First-principles data

According to RPBE on rescaled r2SCAN geometries, the bound He–vacancy pair, with the vacancy on the Ni site, in Ni3Al in #221 (He coordinated by 4 Al and 8 Ni) (remark: not checked against measurements; run without spin, though r2SCAN would give the crystal moments) has an interstitial He–vacancy binding energy without zero-point correction (positive = attractive) of 2.31 eV and a He–vacancy binding energy (relative to interstitial He, positive for attraction, with r2SCAN ZPE correction) of 2.29 eV.
According to RPBE on rescaled r2SCAN geometries, the bound He–vacancy pair, with the vacancy on the Mo site, in MoN in #62 (He coordinated by 6 N and 4 Mo) (remark: not checked against measurements) has an interstitial He–vacancy binding energy without zero-point correction (positive = attractive) of 3.27 eV and a He–vacancy binding energy (relative to interstitial He, positive for attraction, with r2SCAN ZPE correction) of 3.32 eV.
According to PBEsol on rescaled r2SCAN geometries, He trapped at a vacancy of Si in Ti5Si3 in P63/mcm (He next to 2 Ti) (remark: not checked against measurements) has an interstitial He–vacancy binding energy without zero-point correction (positive = attractive) of 0.90 eV and a He–vacancy binding energy (relative to interstitial He, positive for attraction, with r2SCAN ZPE correction) of 0.90 eV.
According to PBEsol on rescaled r2SCAN geometries, the bound He–vacancy pair, with the vacancy on the Sc site, in ScAl in #221 (He coordinated by 8 Al and 6 Sc) (remark: not checked against measurements) has an interstitial He–vacancy binding energy without zero-point correction (positive = attractive) of 1.71 eV and a He–vacancy binding energy (relative to interstitial He, positive for attraction, with r2SCAN ZPE correction) of 1.74 eV.